C_i defect near the interface of nitrided SiO2 on the (11-20) face of 4H-SiC, site 0.1 Å deep on the a-SiO2 side of interface 2, coordination 1 H + 1 N + 1 Si for q = +2, 1 O + 2 Si for q = -2 by r²SCAN (remark: one site in one model; one charge is only metastable; includes a wider rearrangement of the stack; its rebonding leaves an atom further out short of a bond; the defect moves or rebonds away from this site; not converged with the cell's size; the same calculation in HSE06 missed its lab check) => thermodynamic transition level ε(0/-2) relative to the 4H-SiC valence band maximum 3.09 eV